Simulation summary

a shorted capacitor of polar (Pca21) Hf0.5Zr0.5O2 (111) between Ru(0001) electrodes, 6 cation planes thick, ordered alloy, hcp Ru strained to fit the film, abrupt single-domain model, polarization counted from cubic fluorite, with W in place of the metal of the electrode's first plane at its top interface, polarized toward the top interface
functional: LDA on r²SCAN+rVV10 geometries
remark: not checked against measurements; the film became distorted at an interface
out-of-plane electric field E$_z$ inside the film (negative if antiparallel to P): -2.9 MV/cm

rock salt AlN with Mg on 8.33% of the cation sites and Ge on 8.33% of the cation sites, stress-free, one quasi-random Al40Mg4Ge4N48 cell
functional: r²SCAN+rVV10
average QTAIM atomic charge of Al: 2.54 e
average QTAIM atomic charge of Ge: 2.19 e
average QTAIM atomic charge of Mg: 1.72 e
average QTAIM atomic charge of N: -2.44 e